Computed values

| Formula | System | Functional | Calculated energy band gap [eV] | measured |
|---|---|---|---|---|
| alpha-dicobalt silicide | spins alternating (010) planes | LDA | 0.00 | Co2Si (Pnma): band gap 0 eV (metallic, no gap) |